Simulation summary

Compound & Space group & System & Theory & Remark & Surface energy [J/m2] \\
\hline
RuSe2 & Pa-3 & (210) surface & r2SCAN+rVV10 & - & 1.61 \\
(110)-oriented BiInO3 surface & Pna21 & - & DFT (r2SCAN) & - & 0.85 \\
(310)-oriented CrTi2N4 surface & Fd-3m & - & DFT (r2SCAN) & - & 1.25 \\
(11-20)-oriented Nb2V3Ge surface & R-3m & - & DFT (PBEsol) & - & 2.51 \\
(301)-oriented La3Mg4Sb5O21 surface & C2 & - & r2SCAN+U & may be polar & 1.41 \\
BaCa2LaMnFeNb2O12 & Cc & (010) surface & DFT (r2SCAN) & - & 1.32 \\
Mg2(BO3)(OH) & Pnma & (011) face & r2SCAN+rVV10 & - & 1.12 \\
Li2O & P-6 & (10-10) surface & DFT (r2SCAN) & perhaps lowered by a distortion & 0.73 \\
(101)-oriented Nb5B2N2 surface & Cmmm & - & DFT (r2SCAN) & - & 2.18 \\
(11-21)-oriented NbV3Cr4Al4 surface & P-3m1 & - & DFT (r2SCAN) & - & 2.27 \\
Rb6As2TeSe3S4 & Cm & (010) surface & DFT (r2SCAN) & - & 0.25 \\
(21-30)-oriented FeScO3 surface & P63/mmc & - & r2SCAN+U & - & 1.42 \\